Computed values

Within ωB97M-V//ωB97X-D3(BJ), the gas-phase reaction Hf(N(CH3)2)3Cp + Si(NH2)4 → Hf(N(CH3)2)3(NH2) + Si(NH2)3(cyclo[CHCHCHCHCH]) (second reactant: a molecular model of an amino group; surface modeled: silicon nitride) (remark: not checked against measurements; the saddle lies below the separated products; another of the model's groups binds in the highest saddle, which may lie too low) is found to have an enthalpy of the singlet transition state relative to the separated reactants at 298 K of 78.2 kJ/mol. Within detailed balance with unit sticking on RPBE//rev-vdW-DF2, AlCl3 adsorbed on Ni(111) (remark: the same calculation in rev-vdW-DF2 missed its lab check on binding energies; some starts fell apart, so it may be short-lived) is found to have a desorption rate constant at 200 °C, log10(k/s⁻¹) of 9.7, a desorption rate constant at 300 °C, log10(k/s⁻¹) of 10.7 and a desorption rate constant at 400 °C, log10(k/s⁻¹) of 11.4. A P-on-Te substitution in BiSbTe₃ (P2/m) (ordered-alloy host, defect on the 2n Wyckoff position with 1 Sb and 2 Bi neighbours (mean distance 3.04 Å), growth extreme that favours the defect, μ_P − μ_P(elemental) = 0 eV, μ_Te − μ_Te(elemental) = -0.22 eV) was studied in r2SCAN+rVV10 with HSE06 band edges + a hydrogenic model with r2SCAN's band mass (remark: an unsure finite-size correction; not checked against measurements), where its E_f(q = 0, EF = E_VBM) equals 0.98 eV. Within rev-vdW-DF2, an ordered monolayer of the amine C4H11N (R-NH2 → RNH2*, R = butyl) on bare Ir(111) (4.49 molecules per nm², 2 per cell) (remark: this kind of calculation missed its lab check; such changes were mostly too negative) is found to have a work function change upon coating of -3.37 eV. Within RPBE on r2SCAN geometries, an In-on-Ru substitution in Ru₂Al₃ (I4/mmm) (element-rich limits at μi = μi(pure element) or where a vacancy formation energy reaches zero, other compounds neglected) (remark: not checked against measurements) is found to have a solution energy of In under Ru-rich conditions, relative to bulk In of 2.58 eV and a solution energy of In under Al-rich conditions, relative to bulk In of 0.89 eV. Ga/β-Si₃N₄(0001) (single adatom, clean surface) was studied in transition-state theory on PBEsol (remark: the same calculation in r2SCAN+rVV10 missed its lab check on barriers; the search for paths was incomplete; a lower site may have been missed; the adatom is metastable, as it's lower once it enters or rearranges the surface; the surface is metastable, as it has a lower form; the prefactor is assumed, and may be tenfold off), where its k_hop per path along the easiest direction (T = 25 °C) equals 9300 s⁻¹, its k_hop per path along the easiest direction (T = 100 °C) equals 690000 s⁻¹, its k_hop per path along the easiest direction (T = 250 °C) equals 1e+08 s⁻¹ and its k_hop per path along the easiest direction (T = 400 °C) equals 1.7e+09 s⁻¹. Within HSE06, interstitial H near the interface of Si3N4 on the polar faces of Al0.25Ga0.75N (0.1 Å into the amorphous Si3N4 from interface 2, the N face, (000-1), of Al0.25Ga0.75N against Si3N4, bonded to 1 N at charge +1, bonded to 1 Si at charge -1, Fermi level at the VBM of Al0.25Ga0.75N, against H2 molecules) (remark: one site in one model; not checked against measurements) is found to have a ΔEf, charge state +1 of -3.44 eV and a ΔEf, charge state -1 of 2.93 eV. a single Sc-for-Ni substitution in the outermost atomic layer of the Ni-terminated (100) facet of δ-Ni₂Si (unit cell with b < a < c) was studied in rev-vdW-DF2 (remark: this method missed its lab check on pure metals), where its E_seg (vs. equivalent site 4.4 Å deep, negative when this site is preferred) equals -1.10 eV. Within ωB97M-V/SMD//B3LYP-D4, Si–Si bond cleavage in the silicon cluster model SiH(SiH₃)(OH)-SiH₃ by OH⁻ in the presence of N(CH₃)₄⁺ in aqueous solution (extra explicit H2O: 3, etchant: 1 mol/L, preassociated, mechanism: associative) (remark: this method missed its lab check; the change with temperature is unreliable) is found to have a maximum Gibbs energy rise from the reactants or any minimum to a later transition state at 80 °C of 53.6 kJ/mol and a common logarithm of the transition-state theory (TST) rate per bond per second with 1 molar pre-associated etchant at 80 °C of 4.9. Cl trapped at a vacancy in V (vanadium) (Im3̄m) (Cl coordinated by 10 V) was studied in r2SCAN (remark: run without spin, though r2SCAN would give the crystal moments), where its closest Cl-V contact equals 2.29 Å and its distance from Cl to the nearest ideal V lattice site (vacant) equals 0.55 Å. Cleavage through a sheet of O on Si sites in the (111) plane of CoSi₂ (cobalt disilicide) (Fm3̄m) (fluorite-type lattice, 2.05 O atoms per nm² or 1 per 4 surface-cell primitives, neutral cell, interplanar cut at 1.53 Å spacing, both new surfaces terminated by Si, initial state with O inside the crystal) was studied in r2SCAN (remark: r2SCAN probably overstates the clean faces' magnetism), where its Bader charge on O equals -1.39 e, its closest O-Si contact equals 1.667 Å and its elongation along the sheet normal equals -0.02 Å. Se-substituted BAs (F-43m, As-site dopant fraction 3.12%, dopant concentration 1.1×10²¹ cm⁻³) (neutral dopants in a periodic supercell, undoped r2SCAN lattice parameters, without SOC) was studied in HSE06 on r2SCAN geometries (remark: not checked against measurements), where its ratio of free-electron concentration to dopant concentration equals 1 and its calculated band gap of the pristine host equals 1.820 eV. Cr on Al's site in wurtzite AlN (P63mc) (charge 0, spin 3/2, about Cs symmetry, nucleus: Al with 4 N at 1.88 to 1.89 Å, 3.05 Å from the atom with the most spin) was studied in DD-PBE0 on HSE06 geometries, where its ²⁷Al CQ equals 2.11 MHz and its spin-up minus spin-down electron count in the atom's Voronoi cell equals 0.003 electrons. Within r2SCAN, a substitutional Bi dopant paired with a substitutional Au dopant in Si (silicon) (most favourable atomic arrangement for each defect charge) (remark: the spin is unsure) is found to have a (0/-) level relative to the valence band maximum of 0.53 eV, a dε(0/-1)/dP, referenced to the VBM of 2 meV/GPa and a pressure coefficient of the depth of the (0/-1) charge transition level below the conduction band edge of -20 meV/GPa. Within G0W0@ωB97X-D3(BJ)//ωB97X-D3(BJ), gaseous GeH2Ph (name: dihydrido(phenyl)germanium) (remark: not checked against measurements) is found to have a binding energy of occupied level 7 counted down from the HOMO, degenerate levels counted once of 12.4 eV, a binding energy of occupied level 8 counted down from the HOMO, degenerate levels counted once of 12.7 eV, a binding energy of occupied level 9 counted down from the HOMO, degenerate levels counted once of 13.6 eV, a binding energy of occupied level 10 counted down from the HOMO, degenerate levels counted once of 14.6 eV, a binding energy of occupied level 11 counted down from the HOMO, degenerate levels counted once of 15.1 eV and a binding energy of occupied level 12 counted down from the HOMO, degenerate levels counted once of 15.5 eV. Within HSE06 on r2SCAN geometries, CdTe (F-43m) with As on 6.25% of the Te sites (9.0×10²⁰ cm⁻³) (periodic array of neutral dopants, at the undoped r2SCAN+rVV10 lattice, no spin-orbit coupling) (remark: not checked against measurements) is found to have a number of mobile holes per impurity atom of 1 and a calculated band gap of the pristine host of 1.541 eV. Within r2SCAN+rVV10 on r2SCAN geometries, interstitial Ru in amorphous TiSi₂O₆ (EF − E_VBM = Eg/2) (remark: not checked against measurements; a learned potential made the glass; a higher charge may be more stable) is found to have a charge state with the lowest formation energy of 2 e. Within r2SCAN on r2SCAN+rVV10 geometries, intact adsorbed CoCp2 on bare cubic TaN(100), distorted (coverage 0.65 per nm²) (remark: the thin slab distorts; the surface is metastable, as it has a lower form; partly dissociated, with a bond stretched by over 18%) is found to have a WF after adsorption of 3.22 eV. Within r2SCAN+rVV10, polar orthorhombic (Pca21) HfO2 with Y on 12.5% of the cation sites and compensating vacancies on 3.12% of the O sites, with the dopants filling adjacent cation planes in turn, normal to the polar phase's c axis (stress-free, Hf28Y4O62 cell, uniform polarization reversal with oxygen crossing the cation planes, through Pbcm) (remark: not checked against measurements; a more distorted form of the stress-free polar phase is lower; includes an atom's hop to another site) is found to have an energy barrier for polarization reversal of 173.5 meV per formula unit, an energy difference between the reversed and initial states at fixed dopant positions of 21.1 meV per formula unit and a Psp (half the switching charge along c) of 71.6 μC/cm². An Y vacancy defect in bixbyite yttrium oxide (at the Y site with 6 O neighbors (average distance 2.28 Å), spin moment 2 μB in the +1 charge state and 1 μB in the 0 charge state) was studied in HISS + one-dimensional multiphonon theory with HSE06 coupling (remark: the carrier changes its orbital on the way; the host also self-traps holes; from an extrapolated curve; such values missed their lab check badly, and real capture can be far faster), where its hole capture cross-section σp at 300 K via direct multiphonon emission, defect charge q = 0 before capture equals 6.9e-15 cm². Within ωB97M-V//ωB97X-D3(BJ), gaseous AsMe(OSiMe3) (name: methyl(trimethylsiloxo)arsenic) (remark: not checked against measurements) is found to have an adiabatic EA of 0.91 eV. Within RPBE//r2SCAN+rVV10, the removal of one surface atom as GeCl4(g) on initially bare Si₀.₅Ge₀.₅(100)-p(2×2) with buckled dimers after adsorption of 8.2 Cl per nm² (surface area of 1.23 nm² per cell) (remark: not checked against measurements; a rebuilt layer, which a real surface needn't reach; an upper bound; one random arrangement of the alloy) is found to have a lowest removal energy found among the sites, with any ligands supplied by the surface of 3.36 eV. Within HISS, interstitial O in amorphous InGaZnO4 (remark: a learned potential made the glass; not checked against measurements; it may sooner change its charge at most sites; a lower hop is often missed) is found to have a standard deviation over sites of the lowest single-hop barrier (charge 0, the O-O bond passes to another pair of O) of 0.24 eV. Within r2SCAN+rVV10, the band of the N-H stretch of weakly hydrogen-bonded NH bonded to three Ga (one mode per cell) at the reacting site before the step N-H* + HfCl4 → N-HfCl3* + HCl on GaN(101̄0) with all Ga on-top sites singly occupied by NH₂ and all N on-top sites by H (in-plane cell area of 1.0 nm²) is found to have a harmonic frequency of 3332 cm⁻¹ and an ω_harm (D in place of H) of 2434 cm⁻¹.